Calculated properties

brucite-type H2FeO2, 2D form, 1-layer-thick film by rev-vdW-DF2 → formation energy -0.9 eV per atom
CsAg3S2 (C2/m, #12) by PBEsol → formation energy -0.4 eV per atom
CdBiO2Br (P21/m, #11) by MACE-MPA-0 (machine-learned potential) → formation energy -1.3 eV per atom
TiCo2Be (Fm-3m, #225) by PBEsol (remark: doubtful: it includes the strain energy of another functional's geometry) → formation energy -0.5 eV per atom
Be3Zn3Se3Te2S (P31m, #157) by RPBE → formation energy -0.5 eV per atom
Ba3CaTi4O12 (Im-3m, #229) by SevenNet-0 (machine-learned potential) → formation energy -3.1 eV per atom
Hf3TiSe8 (C2/m) by PBE+D3(BJ) → formation energy -1.3 eV per atom
CuGa2SiN4 (P-6m2) by PBE (remark: doubtful: it includes the strain energy of another functional's geometry) → formation energy -0.1 eV per atom
Ta2Mo2S7Te (Cm, #8) by LDA (remark: doubtful: it includes the strain energy of another functional's geometry) → formation energy -1.0 eV per atom
SnBiSbTe4 (R3m), sheet, 1 layer by LAK (remark: doubtful: it includes the strain energy of another functional's geometry) → formation energy -0.1 eV per atom
MgHgSi2O6 (R3, #146) by r2SCAN+D3(BJ) (remark: doubtful: it includes the strain energy of another functional's geometry) → formation energy -2.4 eV per atom
Cu8O2SeS (F-43m, #216) by MACE-MPA-0 (machine-learned potential) → formation energy -0.2 eV per atom
ZrGeSi2N4O2 (P1) by SevenNet-0 (machine-learned potential) → formation energy -1.4 eV per atom
3R-MoS2 (R3m) by PBE+D2 (remark: doubtful: it includes the strain energy of another functional's geometry) → formation energy -0.9 eV per atom; vs experiment: MoS2 (P63/mmc): formation enthalpy -65.8 kcal/mol, or -0.951 eV/atom (298 K, crystalline, fluorine bomb calorimetry)
MnCoPb (P63/mmc, #194) by PET-OMat-S (machine-learned potential) → formation energy 0.4 eV per atom
hafnium germanate (Cmmm, #65) by LDA → formation energy -2.9 eV per atom